Computed values

DFT (PBEsol) predicts that CaO6SeZr (No. 149) (lattice fixed to that of CaZrTeO6) has a bulk modulus K of 77 GPa. MN12-SX predicts that Ag3BrCl2Te6 (No. 1) has a computed energy gap of 0.00 eV. r2SCAN meta-GGA gives Br2Ca2FH (No. 115) an average electron effective mass of 0.66 m_0. PET-OMAD-S (machine-learned potential) gives ordered Sn0.8Ge0.2Te (No. 79) (remark: without LO-TO splitting) a maximum zone-center phonon frequency (no LO-TO splitting) of 116 cm⁻¹. GAM gives CGe4Si (No. 156) (pressurized to 15 GPa) a volume of 16.9 Å³ per atom. HSE06 hybrid DFT predicts that niobium cobalt boride (NbCo3B2) (No. 191) has a lowest zone-center optical phonon frequency (negative if imaginary) of 119.7 cm⁻¹. TASK gives AsIrTe (No. 29) (-0.75% uniaxial strain parallel to [010]) an average electron effective mass of 0.87 m_0. r2SCAN meta-GGA predicts that Co2Ga2IrMn2Pd (No. 115) (remark: doubtful: two programs disagree under PBEsol) has an index of refraction at 589 nm of 3.758 and an Im(ñ) at 589 nm of 2.694. r2SCAN meta-GGA predicts that nickel iridium germanide (NiIrGe2) (No. 11) has a volume of 14.2 Å³ per atom. MACE-MPA-0 (machine-learned potential) gives ordered Hf0.5Ti0.5Si2 (No. 22) (-2.4% (001) biaxial strain) a volume of 14.6 Å³ per atom. r2SCAN meta-GGA predicts that Sr4Se3 (R-3m) has a lowest zone-center optical phonon frequency (negative if imaginary) of 43.82 cm⁻¹. DFT (PBEsol) predicts that barium titanium ruthenium oxide (Ba4TiRuO8) (No. 65) (-0.5% uniaxial strain parallel to [010]) has a DOS near EF (about ±0.4 eV) of 0.266 states/eV per atom, a spin polarization around the Fermi energy of -89.29 %, a largest on-site spin moment of 1.307 μ_B, an elastic strain energy of 0.200 meV/atom and a σ (uniaxial, tension positive) of -0.789 GPa.